Calculated properties

Q: What does r2SCAN50 give for Sn3GeS4Se4 [P222]?
A: The theoretical energy band gap is 4.94 eV.

Task: estimate the DFT-PBEsol result for neutral interstitial lithium in CaCoTeO6 [P312] (27-atom host supercell, chemical potentials taken from the elemental phases).
Answer: formation enthalpy -3.53 eV